First-principles data

r²SCAN on HSE06 geometries predicts that a chromium-for-aluminum substitution in wurtzite aluminum nitride (P6₃mc, No. 186) (charge -1, spin 2, about C3v symmetry, nucleus: N with 4 Al at 1.87 to 1.90 Å, 4.8 Å from the atom with the most spin, mean of 6 alike) (remark: in a test radical the isotropic part was over 25% off the all-electron value) has an isotropic ¹⁴N hfcc of 0.53 MHz and a ¹⁴N anisotropic hyperfine constant b (A∥ = a + 2b) of 0.09 MHz.
HSE06 hybrid DFT predicts that a missing boron atom neighboring antisite nitrogen on the boron sublattice in h-boron nitride (P6₃/mmc, No. 194) (at the measured lattice, charge +1, spin 1, about C2v symmetry, nucleus: N with 1 N at 1.36 Å and 2 B at 1.44 to 1.45 Å, 1.36 Å from the atom with the most spin, mean of 2 alike) has an isotropic ¹⁴N hfcc of -1.08 MHz, a ¹⁴N anisotropic hyperfine constant b (A∥ = a + 2b) of 2.61 MHz, a quadrupolar coupling constant C_Q for nitrogen-14 of 3.40 MHz, an electric field gradient asymmetry parameter of 0.05, a ∫(ρ↑ − ρ↓) dV over the atom's Voronoi cell of 0.093 electrons and a PAW-sphere p spin population of the atom of 0.048 electrons.
HSE06 hybrid DFT gives a beryllium-for-gallium substitution neighboring a beryllium-for-gallium substitution in wurtzite gallium nitride (P6₃mc, No. 186) (charge -1, spin 1/2, about Cs symmetry, nucleus: N with 1 Be at 1.77 Å and 2 Ga at 1.94 Å, with the most spin) an isotropic ¹⁴N hfcc of 27.2 MHz, a ¹⁴N anisotropic hyperfine constant b (A∥ = a + 2b) of 37.3 MHz, a quadrupolar coupling constant C_Q for nitrogen-14 of 4.80 MHz, an electric field gradient asymmetry parameter of 0.24, a ∫(ρ↑ − ρ↓) dV over the atom's Voronoi cell of 0.820 electrons and a net s-electron spin within the atom's projector augmented-wave sphere of 0.020 electrons.